Compound & Symmetry & Functional & Mean atomic volume [Å³ per atom] \\
\hline
ordered Cs$_{0.5}$Rb$_{0.25}$K$_{0.25}$CdSb$_{0.5}$As$_{0.5}$ & P1 & r2SCAN & 33.3 \\